DFT results

At the PET-OMat-S (machine-learned potential) level, the (10-10) surface of Ca2Mg3Ir in P63/mmc (10.2 Å film) shows a specific surface energy of 0.56 J/m^2.